First-principles data

Q: What does derived from HSE06, and from the study of doping limits (r2SCAN+rVV10, against HSE06's band edges) give for ScInTe₃ [No. 36]?
A: The energy span from the hole-doping limit to the electron-doping limit is 1.52 eV.

Q: What does derived from HSE06, and from the study of doping limits (r2SCAN+rVV10, against HSE06's band edges) give for Rb₃K₃Zn₄Sn₃Se₁₃ [No. 160]?
A: The energy span from the hole-doping limit to the electron-doping limit is 1.50 eV.

Task: estimate the derived from HSE06, and from the study of doping limits (r2SCAN, against HSE06's band edges) result for SnGe₂O₆ [No. 136].
Answer: energy span from the hole-doping limit to the electron-doping limit 4.13 eV

Task: estimate the derived from HSE06, and from the study of doping limits (r2SCAN+rVV10, against HSE06's band edges) result for Al₂AsP [No. 115].
Answer: energy span from the hole-doping limit to the electron-doping limit 3.16 eV

Task: estimate the derived from HSE06, and from the study of doping limits (r2SCAN+rVV10, against HSE06's band edges) result for Cu₂CdSnTe₂S₂ [No. 42].
Answer: energy span from the hole-doping limit to the electron-doping limit 0.51 eV

Task: estimate the derived from HSE06, and from the study of doping limits (r2SCAN, against HSE06's band edges) result for Al2GeSe [I-42d].
Answer: energy span from the hole-doping limit to the electron-doping limit 1.15 eV

Task: estimate the derived from HSE06, and from the study of doping limits (r2SCAN+rVV10, against HSE06's band edges) result for defect chalcopyrite CdGa₂Te₄ [No. 82].
Answer: energy span from the hole-doping limit to the electron-doping limit 1.06 eV

Task: estimate the derived from HSE06, and from the study of doping limits (r2SCAN, against HSE06's band edges) result for SrMg₂N₂ [No. 164].
Answer: energy span from the hole-doping limit to the electron-doping limit 2.26 eV

Task: estimate the derived from HSE06, and from the study of doping limits (r2SCAN, against HSE06's band edges) result for MgInAlTe₄ [No. 82].
Answer: energy span from the hole-doping limit to the electron-doping limit 0.95 eV

Q: What does derived from HSE06, and from the study of doping limits (r2SCAN+rVV10, against HSE06's band edges) give for CdSb₄Se₇ [No. 164]?
A: The energy span from the hole-doping limit to the electron-doping limit is 0.25 eV.

Q: What does derived from HSE06, and from the study of doping limits (r2SCAN, against HSE06's band edges) give for Pt₂In₂O₇ [No. 227]?
A: The energy span from the hole-doping limit to the electron-doping limit is 3.31 eV.

Q: What does derived from HSE06, and from the study of doping limits (r2SCAN+rVV10, against HSE06's band edges) give for CsSmCdTe₃ [No. 63]?
A: The energy span from the hole-doping limit to the electron-doping limit is 1.95 eV.

Task: estimate the derived from HSE06+D3, and from the study of doping limits (r2SCAN, against HSE06's band edges) result for CdSiP₂ chalcopyrite.
Answer: energy span from the hole-doping limit to the electron-doping limit 2.08 eV

Q: What does derived from HSE06, and from the study of doping limits (r2SCAN, against HSE06's band edges) give for Ge₂N₃H [No. 36]?
A: The energy span from the hole-doping limit to the electron-doping limit is 2.16 eV.

Q: What does derived from HSE06, and from the study of doping limits (r2SCAN+rVV10, against HSE06's band edges) give for SrSc2Te4 [Pnma]?
A: The energy span from the hole-doping limit to the electron-doping limit is 2.02 eV.

Q: What does derived from HSE06, and from the study of doping limits (r2SCAN, against HSE06's band edges) give for Ag₂CdSiTe₄ [No. 82]?
A: The energy span from the hole-doping limit to the electron-doping limit is 0.55 eV.

Task: estimate the derived from HSE06, and from the study of doping limits (r2SCAN+rVV10, against HSE06's band edges) result for CdSnSbP [I212121].
Answer: energy span from the hole-doping limit to the electron-doping limit 0.97 eV

Task: estimate the derived from HSE06, and from the study of doping limits (r2SCAN+rVV10, against HSE06's band edges) result for AgZnGaTe₃ [No. 21].
Answer: energy span from the hole-doping limit to the electron-doping limit 0.55 eV

Q: What does derived from HSE06, and from the study of doping limits (r2SCAN+rVV10, against HSE06's band edges) give for LiCuIn₂Se₄ [No. 82]?
A: The energy span from the hole-doping limit to the electron-doping limit is 1.17 eV.

Q: What does derived from HSE06, and from the study of doping limits (r2SCAN+rVV10, against HSE06's band edges) give for In₄SbP₃ [No. 38]?
A: The energy span from the hole-doping limit to the electron-doping limit is 1.94 eV.

Q: What does derived from HSE06, and from the study of doping limits (r2SCAN, against HSE06's band edges) give for Al2GeTe [I-42d]?
A: The energy span from the hole-doping limit to the electron-doping limit is 1.14 eV.

Q: What does derived from HSE06, and from the study of doping limits (r2SCAN, against HSE06's band edges) give for CuPN₂ [No. 122]?
A: The energy span from the hole-doping limit to the electron-doping limit is 2.37 eV.

Task: estimate the derived from HSE06, and from the study of doping limits (r2SCAN, against HSE06's band edges) result for SnN₂ [No. 205].
Answer: energy span from the hole-doping limit to the electron-doping limit 2.44 eV

Q: What does derived from HSE06, and from the study of doping limits (r2SCAN, against HSE06's band edges) give for MgHg₂Te₃ [No. 9]?
A: The energy span from the hole-doping limit to the electron-doping limit is 1.22 eV.